[ωB97X-D3(BJ)] gaseous InF3(CO)⁻, doublet, in loosely held pieces, anion of: carbonyltrifluoroindium: minimum internuclear distance r_min(In–F) = 2.022 Å, In–C distance = 3.579 Å